Simulation summary

| Compound | Case | Functional | Remark | Result |
|---|---|---|---|---|
| wurtzite AlN with Sc on 41.7% of the cation sites | stress-free, one quasi-random Al28Sc20N48 cell | r²SCAN | - | longitudinal sound velocity v33^D 8.32 km s⁻¹ |
| gas-phase reaction MoF5(SH) → MoF5 + SH | - | PBE0-D3(BJ) | - | reactant Mo-S distance to the leaving group 2.337 Å; total Wiberg-Mayer bond index to the leaving ligand 1.17; inverse compliance constant of the breaking bond 223 N/m; sum of Bader atomic charges over the leaving ligand in the reactant -0.17 e; electronic dissociation energy to unrelaxed fragments 233 kJ/mol |
| pristine (001) facet of C54-type TiSi2 | surface Ti atom (bonded to 8 Si, and to O of the adsorbate; 0.1 Å above the adsorbate-free surface's top heavy atom; one of 2 alike) beside reacted MoO2Cl2 (split into ClMoO2 (on Si and Ti) and Cl (on Ti)), at a coverage of 0.64/nm² | r2SCAN+rVV10 | the thin slab distorts; the surface is metastable, as it has a lower form; other products may be lower | minimum Ti–Si bond length 2.60 Å; maximum Ti–Si bond length 3.08 Å; Ti(surface)-O(adsorbate) bond distance 1.90 Å |
| CO2(a) → CO(a) + O(a) on the W(110) facet | - | harmonic transition-state theory on r2SCAN+rVV10//rev-vdW-DF2 | the same calculation in rev-vdW-DF2 missed its lab check on barriers | log10(kf/s⁻¹) at 200 °C 11.5; log10(kf/s⁻¹) at 300 °C 11.9; log10(kf/s⁻¹) at 400 °C 12.1; log10 of the backward rate constant in site⁻¹ s⁻¹ at 300 °C and unit coverages -3.9; log10 of the reactive sticking coefficient at 300 °C 0.0 |
| unimolecular decomposition of the free MoCl2Br2 cation to Cl + MoClBr2⁺ | - | ωB97M-V//ωB97X-D3(BJ) | not checked against measurements | reaction energy for dissociation at 0 K 3.46 eV |
| scission of surface-bound AlH(CH2CHCH2) into surface-bound AlH and CH2CHCH2 on the Al/Ni termination of NiAl(110) | - | optB88-vdW//rev-vdW-DF2 | the same calculation in rev-vdW-DF2 missed its lab check | forward activation barrier from the adsorbed reactant 0.72 eV |
| H_O (one H on an O site) in amorphous In-Ga-Zn oxide with In:Ga:Zn = 1:3:2 | average of 3 sites, each coordinated by 3 Ga | HSE06 | a learned potential made the glass; not checked against measurements | lowest saddle-point energy relative to the metal-bound H state for a single hop to a hydroxyl, q = +1 1.32 eV; lowest barrier for a single H hop between metal atoms, charge state +1 1.91 eV |
| amorphous SiO2 surface with an OH density of 4.1 nm⁻² | reaction O-H* + Hf(NMe2)4 → O-Hf(NMe2)3* + HNMe2 (Hf(NMe2)4 = tetrakis(dimethylamido)hafnium) at a full inhibitor layer of pivalic acid (bound by tBuCOOH + OH* → C5H9O2* + H2O; 2.8 per nm²), less one molecule per cell,, 1.45 nm² supercell, gas pressure 10 Pa | transition-state theory on ωB97M-V//r2SCAN+rVV10 | not checked against measurements; from a constrained structure, not a true saddle; one patch of a glass that a learned potential made; the slab has a lower form; the true top may be higher; with estimated vibrations | common logarithm of the net per-site reaction rate in s⁻¹ at 150 °C, competition from other reactions ignored 3.0; common logarithm of the net per-site reaction rate in s⁻¹ at 250 °C, competition from other reactions ignored 1.4; common logarithm of the net per-site reaction rate in s⁻¹ at 350 °C, competition from other reactions ignored 0.3 |